oxygen on W(110), after 30 L of O2 at 400 K was studied in kinetic Monte Carlo on PET-MAD (a learned potential), where its Θ(O) equals 0.75 ML.
O/Pt(111) after exposure to 300 L of O2 at 600 K was studied in kinetic Monte Carlo on BEEF-vdW (VASP), where its Θ(O) equals 0.028 ML.